(2×2) phase of fcc-site O on Ir(111) at 1/4 ML coverage, surface Ir atom (bonded to 9 Ir, and to N of the adsorbate; 1.0 Å below the adsorbate-free surface's top heavy atom; one of 2 alike) beside intact adsorbed Sn(NMe2)4, adsorbate coverage of 0.98 per nm²
functional: r²SCAN+rVV10
remark: partly dissociated, with a bond stretched by over 18%
shortest bond length Ir-Ir: 2.69 Å
longest bond length Ir-Ir: 2.84 Å
bond length Ir-N (to the adsorbate): 2.15 Å